YSiTe3 (P-31m), sheet, 2 layers by r2SCAN+rVV10 => CBM depth below vacuum 4.72 eV
Mg2SSe (Pmmn), (010) surface, 10.6 Å film by DFT-PBEsol => CBM depth below vacuum 3.05 eV
MnPdO4, substitutional chlorine impurity at the oxygen site (next to 2 Mn and 1 Pd) in a sheet, 1 in 24 by DFT-HSE06 (remark: not the ground state; doubtful) => CBM depth below vacuum 5.74 eV
BeZn3Se4 (R3m), (11-20) face, 3.9 Å film by DFT-PBEsol => CBM depth below vacuum 3.19 eV